a-SiO2 with 4.1 surface OH sites per nm², band of the Si-O stretch of O bonded to Hf and Si (mixed with the C-C stretch of CH3 bonded to C; the higher in wavenumber of 2 such; 2 modes per cell) at the reacting site after the step O-H* + (O)2Hf(NEtMe)2* → (O)3Hf(NEtMe)* + HNEtMe (earlier: Hf(NEtMe)4 binds at O-H and loses NEtMe as HNEtMe, then the grafted group loses NEtMe as HNEtMe to another O-H), A_cell = 1.5 nm²
functional: rev-vdW-DF2
remark: not checked against measurements; one small patch, and a learned potential made the glass; the product may have lower forms
infrared intensity (per cell, field normal to the surface): 290 km/mol